* Si3GeSn2 in Imm2, neutral Sn vacancy (next to 2 Si and 2 Sn), 30-atom cell: r²SCAN+rVV10 density of states within about 0.4 eV of the Fermi level 0.126 states/eV per atom
* Pb2P2S7 in C2, (001) surface, 14.6 Å film: HSE06@PBE electron affinity 3.82 eV
* ordered ZnS0.5Te0.5 (11-20) in R3m, 4.1 Å thin film: DFT-PBE electron affinity 3.17 eV
* wolframite InTaO4 (001) in P2/c, 5.2 Å thin film: DFT (r2SCAN) mean distance to the nearest neighbour 1.905 Å, distance between the film's outermost nuclei 4.275 Å, shortest distance between two atoms 1.812 Å
* VAsBr in P3m1: DFT (r2SCAN) net magnetic moment 0.36 μB/atom
* SrZn2Sb2 in P-3m1, (11-20) surface, 9.1 Å film: DFT-PBEsol electron affinity 3.12 eV
* ordered GeS0.2Te0.8 (010) in Cm, 6.1 Å thin film: HSE06@PBE (remark: doubtful) calculated smallest direct gap 0.786 eV
* W2Mo2Se3Te5 in P3m1, neutral W vacancy (next to 6 Te), 36-atom cell, from the pure elements: DFT-PBE (remark: doubtful: it includes the strain energy of another functional's geometry) formation energy 2.56 eV
* Zr2Al (101) in I4/mcm, 4.2 Å thin film: DFT-PBE mean distance to the nearest neighbour 2.832 Å, distance between the film's outermost nuclei 2.529 Å, shortest distance between two atoms 2.803 Å
* Ta3Al5 in P4/mmm, point defect Ga_{Al} (next to 8 Al and 4 Ta), 1 out of 20: DFT-PBE density of states within about 0.4 eV of the Fermi level 0.429 states/eV per atom
* WMoTe4 in Pmma: vdW-DF calculated band gap 0.83 eV
* HfTe2 in P-3m1: DFT (LDA) (remark: doubtful: it includes the strain energy of another functional's geometry) formation energy -0.82 eV/atom
* Y2MgSe4 spinel: PET-OMAD-S (machine-learned potential) bulk modulus 53 GPa
* A15 Nb3Au, point defect Ni_{Au}, 1 out of 8: DFT-PBEsol substitution energy 0.32 eV
* MgV2O6 in C2/m, neutral O vacancy (2-fold site), 27-atom cell: DFT-PBEsol net spin moment of the cell 2 μB, largest spin moment on one atom 1.433 μB
* CdZnSeTe in R3m, point defect Bi_{Zn}, 1 out of 7: DFT-PBE (remark: doubtful: it includes the strain energy of another functional's geometry) substitution energy 1.48 eV